Computed values

1. (101) face of alpha-cristobalite SiO2 carrying 4.9 hydroxyls per square nanometre as single silanols, Cl atom (bonded to 2 Ga) of intact adsorbed Ga2Cl6, θ = 0.61 nm⁻²: HSE06 ΔSCF on r²SCAN+rVV10 geometries (remark: its lab check passed, but had no case like this; partly dissociated, with a bond stretched by over 18%) E_B(Cl 2p3/2) (adsorbate-free surface E_vac = 0, calibrated to one experimental line) 205.91 eV
2. monoclinic-phase HfO2(-111) without adsorbates, one impact of a neutral 5 eV H atom, incidence along the surface normal, lateral distance 0.80 Å to the O atom 1.2 Å below the top and 1.59 Å to the Hf atom 1.2 Å below the top, slab temperature 0 K, at peak projectile force: PBEsol on r²SCAN geometries (remark: not checked against measurements; one trajectory, not a mean) E_pot relative to the resting slab plus the isolated projectile 3.73 eV